MoTe₂(0001) (P6₃/mmc) covered by Pb(111) (Fm3̄m) / r²SCAN+rVV10 (remark: this method failed a lab check: work of separation) / work of separation W_sep: 0.50 J m-2
Ca₀.₅Pb₀.₅Hf₀.₂₅Ti₀.₇₅O₃/BiGa₀.₇₅Sc₀.₂₅O₃ heterojunction on BaTiO₃(001) / a dielectric-dependent hybrid with spin–orbit coupling / Ev(Ca₀.₅Pb₀.₅Hf₀.₂₅Ti₀.₇₅O₃) - Ev(BiGa₀.₇₅Sc₀.₂₅O₃): 0.312 eV / calculated Eg(Ca₀.₅Pb₀.₅Hf₀.₂₅Ti₀.₇₅O₃): 2.417 eV / calculated Eg(BiGa₀.₇₅Sc₀.₂₅O₃): 3.126 eV
β-Al1.5In0.5O3/β-Ga2O3 on β-Al0.5In0.25Ga1.25O3(010) / a dielectric-dependent hybrid with spin–orbit coupling (remark: this method failed a lab check: barrier for holes) / Ev(β-Al₁.₅In₀.₅O₃) - Ev(β-Ga₂O₃): -0.233 eV
YScO₃(001) (Pnma) covered by Sn(100) (I4₁/amd) / r²SCAN+rVV10 / closest atomic contact across the interface: 2.20 Å / potential step due to the interface dipole: 0.78 eV